Ba8Au2P2TeSeS2 in Pm by HSE06 → mixing enthalpy with respect to Pm Ba$_4$AuPSeS and Pm Ba$_4$AuPTeS -12.85 meV per atom